{"compound": "Sn-substituted GaN (P63mc, N-site dopant fraction 2.78%, dopant concentration 1.2×10²¹ cm⁻³)", "system": "non-SOC calculation, ordered array of neutral impurities, host at its undoped r2SCAN lattice constants", "method": "HSE06 on r²SCAN geometries", "remark": "not checked against measurements", "calculated mean position of the lowest impurity band in the minority spin channel within the gap above E_VBM [eV]": 1.54, "calculated onset of the lowest minority-spin impurity band in the gap relative to E_VBM [eV]": 1.48, "calculated top of the lowest minority-spin impurity band in the gap above the valence band edge [eV]": 1.56, "occupancy of the lowest minority-spin impurity band in the band gap [%]": 100, "share on Sn of the lowest minority-spin impurity band in the gap [%]": 35, "lowest minority-spin in-gap IB weight on Sn's neighbors [%]": 23}
{"compound": "zinc-blende SiC (3C, F-43m) with 3.12% V substitution on the C sublattice (1.5×10²¹ dopants/cm³)", "system": "ordered neutral dopants, r2SCAN lattice parameters of the pristine host, site symmetry 3m, spin-orbit coupling neglected", "method": "HSE06 on r²SCAN geometries", "remark": "not checked against measurements; the valence band edge is ill-defined", "calculated mean position of the lowest impurity band in the minority spin channel within the gap above E_VBM [eV]": 0.79, "calculated onset of the lowest minority-spin impurity band in the gap relative to E_VBM [eV]": 0.71, "calculated top of the lowest minority-spin impurity band in the gap above the valence band edge [eV]": 1.07, "occupancy of the lowest minority-spin impurity band in the band gap [%]": 100, "share on V of the lowest minority-spin impurity band in the gap [%]": 40, "lowest minority-spin in-gap IB weight on V's neighbors [%]": 27}